Calculated properties

Task: estimate the r2SCAN result for CaNbAl11 (space group C2/m).
Answer: elastic tensor component C11 166 GPa, elastic tensor component C12 44.1 GPa, elastic tensor component C13 45.8 GPa, elastic tensor component C22 163 GPa, elastic tensor component C23 61.3 GPa and elastic tensor component C33 149 GPa

Q: What does r2SCAN give for IrAgZn4 (space group C2/m)?
A: The elastic tensor component C11 is 187 GPa, the elastic tensor component C12 is 95.9 GPa, the elastic tensor component C13 is 104 GPa, the elastic tensor component C22 is 193 GPa, the elastic tensor component C23 is 106 GPa and the elastic tensor component C33 is 158 GPa.

Q: What does r2SCAN give for Mg2PdF8 (space group C2/m)?
A: The elastic tensor component C11 is 136 GPa, the elastic tensor component C12 is 34.7 GPa, the elastic tensor component C13 is 51.7 GPa, the elastic tensor component C22 is 176 GPa, the elastic tensor component C23 is 45.1 GPa and the elastic tensor component C33 is 134 GPa.

Q: What does r²SCAN+rVV10 give for C2H4K2N8O2 (space group P21/c)?
A: The elastic tensor component C11 is 30.9 GPa, the elastic tensor component C12 is 29.8 GPa, the elastic tensor component C13 is 17.9 GPa, the elastic tensor component C22 is 61.0 GPa, the elastic tensor component C23 is 22.6 GPa and the elastic tensor component C33 is 56.7 GPa.

Q: What does r²SCAN+rVV10 give for La3SnSb (space group Cmmm)?
A: The elastic tensor component C44 is 30.3 GPa, the elastic tensor component C55 is 31.1 GPa and the elastic tensor component C66 is 33.1 GPa.

Q: What does r2SCAN give for V3W3Mo2 (space group Immm)?
A: The elastic tensor component C44 is 138 GPa, the elastic tensor component C55 is 86.3 GPa and the elastic tensor component C66 is 66.2 GPa.

Task: estimate the r²SCAN+rVV10 result for K5AuAs2 (space group P63/mmc) (remark: elastically unstable).
Answer: elastic tensor component C11 36.1 GPa, elastic tensor component C12 16.2 GPa, elastic tensor component C13 6.5 GPa, elastic tensor component C33 53.5 GPa and elastic tensor component C44 -1.2 GPa

Q: What does r2SCAN give for LaRhIrAl5 (space group Imm2)?
A: The elastic tensor component C11 is 163 GPa, the elastic tensor component C12 is 73.1 GPa, the elastic tensor component C13 is 53.4 GPa, the elastic tensor component C22 is 186 GPa, the elastic tensor component C23 is 83.2 GPa and the elastic tensor component C33 is 135 GPa.

Q: What does r²SCAN+U give for Ba2MoF7 (space group P1)?
A: The elastic tensor component C44 is 11.5 GPa, the elastic tensor component C55 is 22.9 GPa, the elastic tensor component C66 is 22.9 GPa, the elastic tensor component C14 is 2.7 GPa, the elastic tensor component C15 is 0.9 GPa and the elastic tensor component C16 is -0.2 GPa.

Q: What does r²SCAN+rVV10 give for CrTeSe (space group P3m1)?
A: The elastic tensor component C11 is 86.7 GPa, the elastic tensor component C12 is 30.9 GPa, the elastic tensor component C13 is 30.0 GPa, the elastic tensor component C33 is 34.9 GPa, the elastic tensor component C44 is 13.2 GPa and the elastic tensor component C14 is -6.3 GPa.

Task: estimate the r²SCAN+U result for Cu3CoO6 (space group Cmmm).
Answer: elastic tensor component C11 235 GPa, elastic tensor component C12 120 GPa, elastic tensor component C13 133 GPa, elastic tensor component C22 378 GPa, elastic tensor component C23 135 GPa and elastic tensor component C33 290 GPa

Q: What does r²SCAN+U give for FeVO4·H2O (space group P-1)?
A: The elastic tensor component C24 is 1.7 GPa, the elastic tensor component C25 is -2.7 GPa, the elastic tensor component C26 is 21.0 GPa, the elastic tensor component C34 is -11.1 GPa, the elastic tensor component C35 is -13.7 GPa and the elastic tensor component C36 is 3.1 GPa.